Calculated properties

* InGa7Te2Se6 (P3m1), +2.4% biaxial strain in the (0001) plane: rev-vdW-DF2 atomic volume 28 Å³/atom
* molybdenum carbide (Mo2C) (Pnma, orthorhombic): optB86b-vdW calculated energy band gap 0.0 eV [experimental value: MoC0.5 (alloy, β, hexagonal, P63/mmc): band gap = 0 eV (a metal, no gap)]
* ordered WSi1.5Ge0.5 (Amm2, orthorhombic): DFT (r2SCAN) longest Ge–X distance (X = first-shell neighbor) 2.662 Å
* titanium cobalt sulfide (Ti3CoS6) (R-3, rhombohedral): GFN1-xTB (tight binding) (remark: doubtful: it relaxed to a cell whose proportions differ from the given one's by over 8%) atomic volume 16 Å³/atom
* HfPdCuIn (F-43m): hybrid DFT (HSE06) atomic volume 17 Å³/atom
* ordered Cd0.25Hg0.25Zn0.5Te (Cm, monoclinic): PET-OMat-S (machine-learned potential) (remark: without LO-TO splitting) highest optical phonon frequency at Γ 163 1/cm
* ruthenium nickel silicide (Ru2NiSi2) (I4mm, tetragonal): DFT (r2SCAN) (remark: doubtful: the average over energy may be far from the value at the Fermi level itself, and can even change the other way) N(E) within ~0.2 eV of EF 0.741 states/eV per atom
* tetragonal KNbO3: GLLB-SC (remark: doubtful) electron effective mass 0.55 m0
* Ta2Ru4CoNi intermetallic (P4/mmm, tetragonal): DFT (r2SCAN) N(E) within ~0.2 eV of EF 0.940 states/eV per atom
* SnTiSSe3 (Pm, monoclinic): r²SCAN+rVV10 ΔHf -0.9 eV per atom
* ordered In0.4Al0.6P0.4Sb0.6 (R3m, rhombohedral): DFT (r2SCAN) lattice parameter along the a axis 4.280 Å, c lattice constant 52.65 Å, density ρ 4.400 g/cm³, ⟨dNN⟩ 2.571 Å
* C6H2B2Cl2Te4 (P-1, triclinic), at p = 2 GPa: DD-RSH-CAM calculated lowest direct bandgap 3.417 eV